Simulation summary

r2SCAN+rVV10 with HSE06 band edges run on chalcopyrite ZnSiSb₂, interstitial H, optimal growth conditions for forming the defect finished: formation energy with Fermi level in mid gap = 1.42 eV
DFT (r2SCAN) run on Al₂MoO₆ (aluminum molybdenum oxide) [P4₂/mnm, No. 136], (110)-oriented surface, terminated by O (out of 3 O) over 2 O (out of 3 O) and Al₄Mo₂O₆ finished: outer atoms move out from slab middle (O) = 0.11 Å
r2SCAN+U run on CaCo2F6 [P-31m], (11-20) surface, ending in 2 F over F finished: tensile surface stress averaged over directions = 0.6 N/m
r2SCAN with HSE06 band edges run on α-alumina [R-3c, No. 167], Be atom occupying an Al lattice site finished: transition level above valence band (0/-1) = 2.13 eV, transition level below conduction band (0/-1) = 5.96 eV
DFT (r2SCAN) run on BaRh₂Si₉ (barium rhodium silicide) [C2/c, No. 15], (010)-oriented surface, terminated by a half layer of Si over Ba finished: surface energy = 1.20 J/m2
DFT (r2SCAN) run on BaCoS₂ (barium cobalt sulfide) [P-1, No. 2], (001)-oriented surface, terminated by BaCoS₂ over BaCoS₂, pattern: 1 of 2 that end so finished: tensile surface stress averaged over directions = 0.4 N/m
r2SCAN with HSE06 band edges run on CaZn₃O₄ (calcium zinc oxide) [Cm, No. 8], Zn on the Ca site, optimal growth conditions for forming the defect (remark: Its formation energy is below zero at every Fermi level, so either the crystal takes up this defect in bulk, or a competing phase that would limit it isn't listed) finished: formation energy with Fermi level in mid gap = -1.00 eV
r2SCAN+U run on Zn₂VO(PO₄)₂ [I4cm, No. 108], (100)-oriented surface, terminated by a half layer of VO over O, from the bulk band edges finished: ionization potential = 7.13 eV
r2SCAN+rVV10 with HSE06 band edges run on AgZnInTe₃ (silver zinc indium telluride) [Cm, No. 8], Fe atom occupying a Zn lattice site, optimal growth conditions for forming the defect finished: formation energy with Fermi level in mid gap = 0.41 eV
DFT (r2SCAN) run on spinel ZnSc₂S₄, (111)-oriented surface, terminated by a half layer of Sc over Zn finished: outer atoms move out from slab middle (Sc) = -0.37 Å
hybrid DFT (HSE06) run on VIrGe [F-43m], (311) surface, ending in half a plane of Ir over V, from the bulk band edges finished: electron affinity = 3.21 eV
DFT (r2SCAN) run on Co2Si-type diiron phosphide, paired Fe-on-P and P-on-Fe antisites, charge: 0 finished: energy to exchange two nearby atoms = 4.40 eV
DFT (r2SCAN) run on Ca-Au compound Ca₃Au [Pnma, No. 62], (001)-oriented surface, terminated by 2 Ca over Ca finished: tensile surface stress averaged over directions = 0.5 N/m
hybrid DFT (HSE06) run on GeSbTe₃ [R-3, No. 148] finished: calculated layer band gap = 1.24 eV
DFT (r2SCAN) run on Fe-Al compound FeAl₂ [Fddd, No. 70], (010)-oriented surface, terminated by Al over Fe finished: surface energy = 2.18 J/m2
DFT (r2SCAN) run on LiCuVO4 [Imma], (123) surface, ending in O over half a plane of Li, V, 2 O, O, O, LiCu2 and O, from the bulk band edges finished: ionization potential = 7.13 eV
DFT (r2SCAN) run on Ta-Fe-Co-Ga compound TaFeCoGa [F-43m, No. 216], (111)-oriented surface, terminated by 0.25 Co (out of Co) over Ta finished: work function = 3.83 eV
r2SCAN+rVV10 with HSE06 band edges run on Ga₅As₃Se₃ [Pmm2, No. 25], C atom occupying an As lattice site, 1c position, (x, y, z) = (0.5, 0, 0.25) finished: transition level above valence band (0/-1) = 0.08 eV, transition level below conduction band (0/-1) = 1.39 eV
DFT (r2SCAN) run on α-quartz germanium dioxide, Al atom occupying a Ge lattice site neighboring a F atom occupying an O lattice site (remark: Al_Ge–F_O(-2) is lower with its parts further apart) finished: binding energy (positive if they attract) (Al_Ge(-1) + F_O(-1) → Al_Ge–F_O(-2)) = -0.89 eV
hybrid DFT (HSE06) run on IGZO [P2/m, No. 10], N atom occupying an O lattice site neighboring a Sn atom occupying an In lattice site, long-range-ordered alloy (remark: N_O–Sn_In(+5) may not be converged) finished: transition level above valence band (+5/+1) = 0.88 eV, transition level below conduction band (+5/+1) = 2.10 eV
DFT (r2SCAN) run on Na₂Cu₅Si₄O₁₄ [P-1, No. 2], (122)-oriented surface, terminated by O (out of SiO) over O, Si, Si (out of SiO) and O finished: moment within spheres of topmost atoms (Cu) = 0.62 μB
DFT (r2SCAN) run on Sc₂Ru₅GaSi₂ (scandium ruthenium gallium silicide) [P4/mbm, No. 127], dilute-limit Mg incorporation (remark: it replaces Sc; with a chemical potential of -1.54 eV for the replaced atom) finished: heat of solution from its element = 0.12 eV
DFT (r2SCAN) run on Y₄Si₃ (yttrium silicide) [I-43d, No. 220], (211)-oriented surface, terminated by Y over Y and Si and, on the other side, terminated by Y over Si finished: mean surface energy = 1.34 J/m², mean tensile surface stress averaged over directions = 0.7 N/m
DFT (r2SCAN) run on Nb₂AlC MAX phase [P6₃/mmc, No. 194], dilute-limit Co incorporation (remark: it replaces Al) finished: heat of solution at saturation = 1.92 eV, change of volume = 1.6 Å³ per solute atom, solute moment = 2.0 μB
r2SCAN with HSE06 band edges run on silicon, Pb at a substitutional site, optimal growth conditions for forming the defect finished: formation energy with Fermi level at valence band top (charge +1) = 1.46 eV, formation energy with Fermi level at valence band top (charge 0) = 1.37 eV
DFT (r2SCAN) run on MgSnP2 [I-42d], (101) surface, ending in half a plane of P over Mg, P and Sn, from the bulk band edges finished: electron affinity = 3.23 eV
DFT (r2SCAN) run on Sr-Pt-Al compound SrPtAl₂ [Cmcm, No. 63], (001)-oriented surface, terminated by Al over SrPt finished: tensile surface stress averaged over directions = 0.0 N/m
hybrid DFT (HSE06) run on Rb₂Gd₄Cu₄S₉ (rubidium gadolinium copper sulfide) [C2/m, No. 12], (001)-oriented surface, terminated by RbCuS over S, from the bulk band edges finished: ionization potential = 4.65 eV
DFT (r2SCAN) run on SmIrSb (samarium iridium antimonide) [Pnma, No. 62], (100)-oriented surface, terminated by Sm over Sb finished: tensile surface stress averaged over directions = 1.2 N/m
DFT (r2SCAN) run on Sr₃W₂O₉ (strontium tungsten oxide) [C2/c, No. 15], small electron polaron finished: trapping energy = 0.38 eV, level below conduction band = 1.08 eV, distortion energy = 0.70 eV
DFT (r2SCAN) run on Fe-Rh-Cu-In compound FeRh₄CuIn₂ [P4/mmm, No. 123], neutral Fe vacancy defect, Fe-rich (remark: ends as Rh on Fe's site beside a vacancy of Rh) finished: unrelaxed formation energy = 2.49 eV, change of net moment = -3.1 μB
r2SCAN+rVV10 with HSE06 band edges run on Ca₆Sb₂AsP [P2₁/c, No. 14], Fe atom occupying a Ca lattice site, site multiplicity 4, Wyckoff letter e, coordinates 0.37 0.05 0.25 finished: unpaired electrons (charge +2) = 4, unpaired electrons (charge +1) = 5, unpaired electrons (charge 0) = 4, unpaired electrons (charge -1) = 3